Calculated properties

Crystal, Symmetry, Theory, Density [g/cm³], Cohesive energy [eV/atom], expt.
Ca1 S4 Y2, #74, DFT (r2SCAN), 3.25, 5.56, "Ca1 S4 Y2 (Yb3S4 type, Pnma): density 3.48 g/cm³ (low-temperature modification, X-ray)"